Q: What does r2SCAN+rVV10 give for TiI4 adsorbed on bare Ru(0001) (1.01 nm² cell)?
A: The shortest distance from the molecule's Ti to the surface's Ru is 2.51 Å, the shortest distance from the molecule's I to the surface's Ru is 2.69 Å, the elongation of the molecule's most stretched Ti-I bond on adsorption is 16 % and the net Bader charge of the adsorbed molecule is 0.15 e.